[one-shot HSE06 on r2SCAN+rVV10 orbitals and geometries] vacuum-separated ZrO2 (101) slab containing 5 cation planes and constructed from the tetragonal structure (space group P42/nmc), Miller indices refer to a 3.6 × 3.6 × 5.2 Å cell, 4 O per 45 Å² cell on each surface replaced by 2 F each (remark: this method missed its lab check; it may have no barrier to the lower form; only metastable; the k-mesh can miss a band edge): depth of the bulk valence band maximum below the average of the two surface vacuum levels = 8.91 eV
[r2SCAN+rVV10] substrate-free film of 10 cation layers cut parallel to (11-20) from a wurtzite-type ZnO crystal (P63mc), under +2% biaxial strain, clean surfaces (remark: the same calculation in HSE06 missed its lab check; the k-mesh can miss a band edge): depth of the bulk valence band maximum below the average of the two surface vacuum levels = 6.24 eV
[r2SCAN+rVV10] free-standing Hf0.5Zr0.5O2 slab (parent phase: monoclinic P21/c, orientation: (111), cation layers: 5), ordering: alternating Hf/Zr planes, surface substitution: O → 2 F, substitutions per face per cell: 4, cell area: 49 Å² (remark: the same calculation in HSE06 missed its lab check; the k-mesh can miss a band edge): ionisation energy from the bulk band edge (face with the higher vacuum level) = 9.87 eV, depth of the bulk valence band maximum below the lower of the two surface vacuum levels = 9.66 eV
[r2SCAN+rVV10] a free-standing (001) film of 6 cation layers cut from polar orthorhombic (Pca21) ZrO2, polar axis c, 1×2 cell, with 2 × (OH⁻ added on the positive face and H⁺ added on the negative face), doped with 1 Sr for Zr and 1 O vacancy per 53 Å² cell, dopants in the middle layers (remark: not checked against measurements; sensitive to the arrangement of H; the k-mesh can miss a band edge): surface ionization energy at the positive end of the polarization = 6.51 eV, IP on the negative side of the polarization = 7.00 eV, electron affinity (EA) on the face with positive polarisation charge = 2.59 eV, electron affinity (EA) on the face with negative polarisation charge = 3.08 eV, calculated energy gap (counting any surface states) = 3.93 eV
[HSE06 on r2SCAN+rVV10 geometries] unsupported 6-cation-layer HfO2 (100) slab cleaved from the antipolar Pbca phase, indexed in a 10.0 × 5.2 × 5.0 Å basis, double-sided HF adsorption, 1 per side per 26 Å² cell (remark: this method missed its lab check; sensitive to the arrangement of H; the k-mesh can miss a band edge): depth of the bulk valence band maximum below the average of the two surface vacuum levels = 9.22 eV
[one-shot HSE06 on r2SCAN+rVV10 orbitals and geometries] substrate-free film of 4 cation layers cut parallel to (0001) from a wurtzite-type GaN crystal (P63mc), 2×2 supercell, 3 F⁻ adsorbed on the positive surface and as many H⁺ on the negative surface per 35 Å² cell (remark: not checked against measurements; sensitive to the arrangement of H; the k-mesh can miss a band edge): surface ionization energy at the positive end of the polarization = 8.17 eV, IP on the negative side of the polarization = 4.97 eV, electron affinity (EA) on the face with positive polarisation charge = 4.88 eV, electron affinity (EA) on the face with negative polarisation charge = 1.67 eV, calculated energy gap (counting any surface states) = 3.29 eV
[one-shot HSE06 on r2SCAN+rVV10 orbitals and geometries] a free-standing (001) film of 6 cation layers cut from β (C2/m) Ga2O3, indexed on a 12.2 × 3.0 × 5.8 Å cell, 2×1 cell, with 1 × (O replaced by 2 F) on each face per 37 Å² cell (remark: not checked against measurements; the k-mesh can miss a band edge): IP (average of both sides) = 8.38 eV, electron affinity χ (two-surface average) = 5.21 eV, calculated energy gap (counting any surface states) = 3.17 eV
[one-shot HSE06 on r2SCAN+rVV10 orbitals and geometries] a free-standing (001) film of 6 cation layers cut from monoclinic (P21/c) HfO2, 2×1 cell, bare, doped with 2 Y for Hf and 1 O vacancy per 53 Å² cell, dopants in the outermost cation layer (remark: not checked against measurements; the k-mesh can miss a band edge): IP (surface near the dopants) = 7.42 eV, ionization energy at the surface far from the dopants = 8.12 eV, surface electron affinity on the side of the slab closer to the dopants = 2.41 eV, EA (far face) = 3.11 eV, calculated energy gap (counting any surface states) = 5.01 eV
[r2SCAN+rVV10] free-standing fluorite (Fm-3m) CeO2(111) slab with 5 cation layers, 5 H2O(ads) per side per cell, cell area 51 Å² (remark: not checked against measurements; some molecules are loosely bound and turn easily; sensitive to the arrangement of H; the k-mesh can miss a band edge): IP (average of both sides) = 6.20 eV, electron affinity χ (two-surface average) = 4.10 eV, calculated energy gap (counting any surface states) = 2.10 eV
[one-shot HSE06 on r2SCAN+rVV10 orbitals and geometries] free-standing GeO2(100) thin film (rutile, P42/mnm, 5 cation layers), no adsorbates (remark: not checked against measurements; the k-mesh can miss a band edge): IP (average of both sides) = 9.69 eV, electron affinity χ (two-surface average) = 5.64 eV, calculated energy gap (counting any surface states) = 4.05 eV
[one-shot HSE06 on r2SCAN+rVV10 orbitals and geometries] free-standing (001)-cut slab of Pbca TiO2 (brookite) containing 3 layers of metal atoms, indices defined for lattice constants 9.2, 5.4, 5.1 Å, nothing adsorbed (remark: this method missed its lab check; it may have no barrier to the lower form; only metastable; the k-mesh can miss a band edge): depth of the bulk valence band maximum below the average of the two surface vacuum levels = 8.14 eV
[r2SCAN+rVV10] free-standing α-Al2O3(01-12) slab (corundum, R-3c) with 8 cation layers, indexing cell: 4.8 × 4.8 × 13.0 Å, adsorbate: O (as peroxide), coverage per face: 1 O per 24 Å² cell (remark: not checked against measurements; the k-mesh can miss a band edge): IP (average of both sides) = 7.33 eV, electron affinity χ (two-surface average) = 2.99 eV, calculated energy gap (counting any surface states) = 4.35 eV